| crystal | space group | case | theory | remark | result | measured |
|---|---|---|---|---|---|---|
| Ag4AsPS6 | Cm | (11-1) surface plane | DFT (r2SCAN) | - | surface energy 0.22 J/m2 | - |
| C16H20B2N2 | P21/c | - | G0W0 with the Bethe-Salpeter equation (from r2SCAN) | estimated for the indirect exciton, with the direct one at 2.85 eV | calculated optical gap by G0W0 and the Bethe-Salpeter equation 2.74 eV | - |
| Ti2V3C5 | R-3m | spin-orbit: if heavy | anisotropic Eliashberg theory in r2SCAN | - | superconducting temperature by anisotropic Eliashberg theory in r2SCAN, with any correction for spin-orbit coupling 8.5 K | - |
| TmHf3B8 | P6/mmm | - | DFT (r2SCAN) | - | density 10.68 g/cm³; states at Fermi level 0.133 per eV per atom | - |
| RbHgZnF6 | F-43m | - | DFT (r2SCAN) | - | volume 16.1 Å³/atom | - |
| NaBi3Se4 | Pm-3m | - | r2SCAN+rVV10, from the optical spectrum | - | plasma energy of the free electrons 5.99 eV | - |
| BeSbAs | P41212 | - | DFT (r2SCAN) | - | shear modulus 41 GPa; Young's modulus 100 GPa | - |
| Mg2BN2Cl | P63/mmc | - | hybrid DFT (HSE06) | - | calculated least direct gap 4.36 eV; density 2.53 g/cm³; energy above competing phases 32 meV/atom | Mg2BN2Cl (orthorhombic): density = 2.385 g/cm³ (powder, X-ray density) |